Simulation summary

Task: estimate the r2SCAN+rVV10 result for Al(100) [Fm-3m] on BiTi8O7(010) [Cmmm].
Answer: ideal work of separation (W_sep) 1.51 J/m2, shortest distance across the interface 2.76 Å and contact potential 1.20 eV

Q: What does r2SCAN+rVV10 with HSE06 band edges give for a PtF4(100) [Fdd2]/SnS2(0001) [P-3m1] junction?
A: The valence band offset of PtF4 with respect to SnS2 is -1.90 eV and the conduction band offset of PtF4 with respect to SnS2 is -0.884 eV.

Task: estimate the r²SCAN result for Rh3Ir (space group I4/mmm).
Answer: heat of formation -0.02 eV atom⁻¹

Q: What does r2SCAN+rVV10 give for Sb2Te3(0001) [R-3m] on PdP2O6(210) [Pmna]?
A: The ideal work of separation (W_sep) is 0.720 J/m2, the shortest distance across the interface is 2.66 Å and the interfacial dipole energy is -2.39 eV.

Task: estimate the r2SCAN+rVV10 result for Ar(111) [Fm-3m] on Si3N4(0001) [P63/m].
Answer: ideal work of separation (W_sep) 0.146 J/m2, shortest distance across the interface 3.45 Å and interfacial dipole energy -0.172 eV

Q: What does r2SCAN+rVV10 give for Co(0001) [P63/mmc] on ScAlO3(110) [Pnma], lattice match 2?
A: The shortest distance across the interface is 1.98 Å and the interfacial dipole energy is 0.798 eV.

Q: What does r2SCAN+rVV10 give for Sn(110) [I41/amd] on BaTiF6(11-20) [R-3m]?
A: The shortest distance across the interface is 2.90 Å and the interfacial dipole energy is -0.130 eV.

Task: estimate the r2SCAN+rVV10 result for a SnS2/WSeS van der Waals heterostructure.
Answer: binding energy Eb 14.9 meV/Å^2, interlayer distance 3.37 Å and interface dipole potential step -0.00563 eV